Computed values

PBE+D3(BJ) gives a two-dimensional structure of PbSn3O4 (space group #38) (2 layers) a harmonic average of the effective mass of holes over crystal directions of 2.320 mₑ.
DFT-PBEsol predicts that the (11-20) surface of TaWN2 (space group #156) (6.1 Å film) (remark: doubtful: it includes the strain energy of another functional's geometry) has a surface energy γ of 1.55 J/m².
DFT (LDA) predicts that Al3GaP4 (space group #215) has a largest normal-mode wavenumber at the simulation cell's Brillouin-zone center of 443.8 1/cm and an enthalpy of mixing ΔH_mix from the F-43m end members GaP and AlP of 2.339 meV/atom.
DFT-PBEsol gives InGaAu2S6 (space group #1) a density ρ of 5.827 g/cm^3, a mean nearest-neighbour distance of 2.359 Å, a lattice parameter a of 5.852 Å, a unit-cell parameter b of 6.278 Å, a lattice constant c of 6.696 Å and an average distance d_avg from In to the 5 nearest atoms of 2.576 Å.
DFT-PBE gives Si substituting for In in a sheet of InSe (1 in 18) (remark: doubtful) a total spin moment per cell of 0.494 Bohr magnetons and a maximum spin magnetic moment on a single atom of 0.029 Bohr magnetons.
DFT-PBEsol predicts that the (0 0 1) surface of Hf2TiN3 (space group #71) (14.0 Å film) has a mean nearest-neighbour distance of 2.148 Å, a film thickness (nucleus to nucleus) of 12.33 Å and a shortest interatomic distance of 2.046 Å.
SevenNet-0+D3(BJ) (machine-learned potential) gives a neutral Te vacancy in Ga2TeSe (space group P-3m1) (32-atom cell, from the pure elements) a formation energy E_f of 1.73 eV.
DFT-PBEsol predicts that ilmenite-type MgSnO3 (space group #148) has a formation energy of -2.24 eV/atom.
HSE06@PBE gives the (11-20) surface of Al2CO (space group #187) (5.1 Å film) a theoretical VBM–CBM gap of 2.74 eV.
DFT-PBE predicts that the (1 1 0) surface of Li2IrGa (space group #216) (6.3 Å film) (remark: doubtful: it includes the strain energy of another functional's geometry) has a surface energy γ of 1.06 J/m².
PET-MAD-S 1.6 (machine-learned potential) predicts that SrCa3Mg8 (space group #156) has a G_Hill of 18.39 GPa, a Hill Young's modulus E_H of 45.12 GPa, a largest normal-mode wavenumber at the simulation cell's Brillouin-zone center of 264.7 1/cm, an enthalpy of mixing ΔH_mix from the P63/mmc end members SrMg2 and CaMg2 of 1.799 meV/atom, a ν_H of 0.227 and a polycrystalline longitudinal sound velocity of 5.253 km/s.
r2SCAN+D3(BJ) gives a neutral Se vacancy in beta-AuSe (space group C2/m) (36-atom cell, Se-rich) (remark: doubtful: it includes the strain energy of another functional's geometry) a formation energy E_f of 1.70 eV.
vdW-DF-C09 predicts that the (001) surface of PdSb2 (space group Pa-3) (12.9 Å film) has a WF of 4.50 eV.
rSCAN gives Rb2Mg8YLuSb8 (space group #12) a m_e* of 0.28 mₑ.
DFT-PBEsol predicts that PtCoO2 delafossite has a density of states N(E) averaged over approximately E_F ± 0.4 eV of 0.264 states/eV per atom.
DFT-PBE predicts that the (1 1 0) surface of α-WB (4.4 Å film) has a mean nearest-neighbour distance of 2.043 Å, a film thickness (nucleus to nucleus) of 2.756 Å and a shortest interatomic distance of 1.797 Å.
PBE+D3(BJ) predicts that 3R-CaSi2 (space group R-3m) (remark: doubtful: the average over energy may be far from the value at the Fermi level itself, and can even change the other way) has a density of states N(E) averaged over approximately E_F ± 0.4 eV of 0.213 states/eV per atom.
DFT-PBEsol predicts that the (0001) surface of CoCu2 (space group #164) (19.0 Å film) (remark: doubtful: it includes the strain energy of another functional's geometry) has a surface energy γ of 1.74 J/m².
PW91 predicts that the (1 0 0) surface of GeSiO4 (space group #65) (12.3 Å film) has a CBM depth below vacuum of 5.53 eV.
DFT-PBEsol gives the (1 1 0) surface of MgTaN2 (space group #123) (4.4 Å film) a theoretical VBM–CBM gap of 0.00 eV.
DFT-PBE gives the (11-20) surface of ZrWC (space group P3m1) (4.7 Å film) a density of states N(E) averaged over approximately E_F ± 0.2 eV of 0.600 states/eV per atom.
DFT-PBEsol predicts that a (001)-cut slab of Sc2SnO5 (about 10 Å thick (on the ordered crystal's own axes), with Se for the outermost O) has a theoretical VBM–CBM gap of 0.00 eV.
LAK gives a neutral Ba vacancy (site 1 of 2) in Ba3MgNb2O9 (space group P-3m1) (30-atom cell) a total spin moment per cell of 2 Bohr magnetons and a maximum spin magnetic moment on a single atom of 0.384 Bohr magnetons.
SevenNet-l3i5 (machine-learned potential) predicts that the (11-20) surface of MgScAlO4 (space group R3m) (4.9 Å film) has a surface energy γ of 1.34 J/m².